Computed values

At the scalar-relativistic r2SCAN level, an isolated pair of neutral Na and Co atoms (lowest electronic state found, relative to the separate atoms) (remark: not checked against measurements) shows a potential energy of interaction with the atoms 0.45 Å apart of 799.9 eV, a potential energy of interaction with the atoms 0.5 Å apart of 580.4 eV, a potential energy of interaction with the atoms 0.6 Å apart of 328.4 eV and a potential energy of interaction with the atoms 0.7 Å apart of 200.1 eV.

According to scalar-relativistic r2SCAN, the Mg + Cs system (two neutral atoms in free space) (ΔE = E_pair − ΣE_atom, lowest electronic state identified) (remark: not checked against measurements) has a potential energy of interaction with the atoms 1.8 Å apart of 10.59 eV, a potential energy of interaction with the atoms 2 Å apart of 6.153 eV, a potential energy of interaction with the atoms 2.2 Å apart of 3.740 eV, a potential energy of interaction with the atoms 2.4 Å apart of 2.339 eV, a potential energy of interaction with the atoms 2.6 Å apart of 1.479 eV and a potential energy of interaction with the atoms 2.8 Å apart of 0.940 eV.